Simulation summary

Calculations on P on Se's site in zinc-blende ZnSe (space group F-43m) (charge -1) with r2SCAN (remark: such values missed their lab check, which had only other elements) yield an initial-state Zn 2p core-level binding-energy shift relative to the perfect crystal, averaged over 4 atoms 2.3 Å from the defect center of -0.62 eV and an initial-state Se 3d core-level binding-energy shift relative to the perfect crystal, averaged over 11 atoms 4.0 Å from the defect center of -0.39 eV.